First-principles data

formula & space group & case & functional & remark & result \\
\hline
ZrTa & P4/mmm & - & PET-OMat-S (machine-learned potential) & - & volume per atom 21 Å³/atom \\
Ba2PdO3 & Immm & +3% biaxial strain in the (001) plane & r²SCAN & - & longest Pd–X distance (X = first-shell neighbor) 2.114 Å; perpendicular strain ε⊥ along the (001) normal -1.683 % \\
Y2ScAlO6 & P-6m2 & - & WC & - & average electron effective mass 0.89 m_0 \\
YNi2B2Ge & I4/mmm & - & PET-OMat-S (machine-learned potential) & without LO-TO splitting & highest optical phonon frequency at Γ 522 cm^-1 \\